Simulation summary

Within r²SCAN, RaCeO3 (Pm-3m) is found to have a density of 7.68 g/cm³, an energy above competing phases of 12 meV/atom and a cohesive energy of 6.15 eV/atom.
CaAgCl$_3$ (R$\bar{3}$c, rhombohedral) was studied in r2SCAN+rVV10, where its density equals 3.29 g/cm³, its energy above competing phases equals 40 meV/atom and its cohesive energy equals 3.78 eV/atom.
Within r2SCAN+rVV10, CaBe(CO$_3$)$_2$ (C2, monoclinic) is found to have a density of 2.78 g/cm³, an energy above competing phases of 39 meV/atom and a cohesive energy of 6.11 eV/atom.
Within r2SCAN+rVV10, CsAuO (Cmcm, orthorhombic) is found to have a density of 6.57 g/cm³ and a cohesive energy of 3.38 eV/atom. Experimentally, CsAuO (tetragonal, KAgO type, I-4) has a density of 7.26 g/cm³ (directly measured density).